Simulation summary

According to PBEsol on r2SCAN+rVV10 geometries, Be-alloyed rock-salt MgO containing 2 Be in place of Mg per 16 formula units ((111)-oriented film, +2% biaxial epitaxial strain, one SQS supercell, P1 symmetry, apc ≤ bpc ≤ cpc) (remark: not checked against measurements) has a ⟨Z*aa⟩ of Be of 1.88 e, an avg. Be Born effective charge (BEC, bb component) of 1.88 e, a mean Born effective charge Z*cc of Be of 1.92 e, a ⟨Z*aa⟩ of Mg of 1.98 e, an avg. Mg Born effective charge (BEC, bb component) of 1.98 e and a mean Born effective charge Z*cc of Mg of 1.98 e. According to a collision-limit estimate on ωB97M(2)//PBE0-D3(BJ), the gas-phase reaction WF2(OH)4 → WF(OH)4 + F (remark: not checked against measurements) has a common logarithm of an upper bound on the high-pressure-limit rate constant in s⁻¹ at 200 °C of -32.5, a common logarithm of an upper bound on the high-pressure-limit rate constant in s⁻¹ at 300 °C of -24.0 and a common logarithm of an upper bound on the high-pressure-limit rate constant in s⁻¹ at 400 °C of -18.0.